1. elementary step SiH* → H* + Si* on Br/Mo(110) (Br precoverage 6.2 nm⁻²), cell cross-section 1.12 nm^2: optB88-vdW//rev-vdW-DF2 (remark: the same calculation in rev-vdW-DF2 missed its lab check on clean surfaces' barriers) activation barrier from the adsorbed reactant 0.48 eV, reverse activation barrier from the separately adsorbed products 0.55 eV, energy of the transition state less that on the clean surface, both relative to the gas 0.58 eV
2. the reaction cyclo[CCCHCHCHCH]* → CCHCHCHCHC* on Ru(10-11): rev-vdW-DF2 (remark: this method missed its lab check) activation barrier from the adsorbed reactant 1.28 eV